Calculated properties

* the reactant complex of the gas-phase ligand exchange Ti(CH3)Cl3 + AlCl3 → TiCl4 + Al(CH3)Cl2, singlet: ωB97X-D3(BJ) Al–C separation for the bond created by the reaction 4.00 angstrom, Mayer bond index of the Al-C bond that the reaction creates 0.00
* the transition state of the gas-phase ligand exchange Pt(CH3)3Cp + AlCl3 → Pt(CH3)3Cl + AlCpCl2, singlet path, step 1 of 2: ωB97X-D3(BJ) Al–C separation for the bond created by the reaction 2.11 angstrom, Mayer bond index of the Al-C bond that the reaction creates 0.55